When Pr5NiPb3 (space group P63/mcm) is calculated with r2SCAN meta-GGA, the electrons per atom (filled shells, Pb 6p) is 3.0 and the band centre from the Fermi level (filled shells, Pb 6p) is -1.64 eV. We ran r2SCAN+rVV10 on C13H10AgF3N4O3S (space group P-1) and found that its formation energy is -0.3 eV/atom. When Nb2VCo9 (space group P4/mmm) is calculated with r2SCAN meta-GGA, the mean interband ε2 from 800 to 2500 nm is 35. When Ra3Tc2O7 (space group I4/mmm) is calculated with r2SCAN meta-GGA, the mean electron effective mass is 0.37 m_e.